According to RPBE//r2SCAN+rVV10, the reaction Sc(CH3)* + F* + CH4(g) → Sc(CH3)2* + HF(g) at a top Sc atom (originally bonded to 5 F) on ScF3(100) at its fivefold site (periodic surface cell, 1.62 nm² in area) (remark: not checked against measurements; a state may be metastable) has a reaction energy of the ligand's uptake of 3.10 eV.

At the hybrid DFT (HSE06) level, free-standing 1T-SnS2 monolayer with As at the Sn site (remark: such values missed their lab check) shows a transition level above valence band (+1/0) of 0.95 eV, a transition level below conduction band (+1/0) of 1.58 eV, a transition level relative to the vacuum level (+1/0) of -6.50 eV, a transition level above valence band (0/-1) of 1.59 eV, a transition level below conduction band (0/-1) of 0.93 eV and a transition level relative to the vacuum level (0/-1) of -5.85 eV.

At the ωB97M-V/SMD//B3LYP-D4 level, the solution-phase reaction H3PO4 + Si(OH)3(SiH3) → Si(OH)3(OP(O)(OH)2) + SiH4 (solvent: water) (solutes in molecular (undissociated) form, 1 M in pure water, implicit solvation only) (remark: checked against only a few measurements) shows a Gibbs energy of reaction at 25 °C of -122.2 kJ/mol and an electronic energy of reaction of -126.8 kJ/mol.

According to scalar-relativistic r2SCAN, a pair of neutral Nb and Hg atoms in vacuum (lowest-lying electronic state obtained) has an energy of the next electron configuration found above the lowest (0.4 Å apart) of 0.26 eV, an energy of the next electron configuration found above the lowest (0.45 Å apart) of 0.68 eV, an energy of the next electron configuration found above the lowest (0.5 Å apart) of 0.54 eV, an energy of the next electron configuration found above the lowest (0.6 Å apart) of 0.09 eV, an energy of the next electron configuration found above the lowest (0.7 Å apart) of 0.33 eV and an energy of the next electron configuration found above the lowest (0.8 Å apart) of 0.09 eV.